According to GGA-PBE, BiIn2GaSe6 (R3) has a calculated density of 6.067 g cm⁻³, an average distance from each atom to its closest neighbor of 2.688 Å, a unit-cell edge length a of 7.011 Å, a c-axis lattice parameter of 18.94 Å and a mean first-shell distance at the Se site of 2.778 Å. At the GGA-PBE level, Pb2GeSn (P3m1) shows a calculated density of 7.105 g cm⁻³ and an average distance from each atom to its closest neighbor of 2.809 Å.